Calculations on MoO2Cl2 adsorbed on hydroxylated wurtzite ZnO(0001) (5.6 bridging OH/nm²) (simulation cell cross-section 1.08 nm²) with r2SCAN+rVV10 (remark: includes a rearrangement of the surface; the polar slab has an unscreened field) yield a dipole moment change per cell upon adsorption (positive end outward = positive) of -1.20 e Å, a zero-point energy correction to the adsorption energy of 0.09 eV and a ΔS_ads^harm at 250 °C, 1 bar of -196 J/(mol K).
Calculations on the [Ti(C5H7O2)(OH)3(H2O)] species in an aqueous medium (distorted octahedral, singlet, ligand bound by 2 carbonyl O; ligand, in any protonation state: acetylacetonate) with ωB97M-V/SMD//B3LYP-D4 with no outer waters yield an energy of the highest occupied molecular orbital of -9.065 eV, an E_LUMO (possibly a diffuse state) of 0.179 eV, a continuum-model energy of solvation of -111.0 kJ/mol and a total dipole μ_tot of 12.32 D.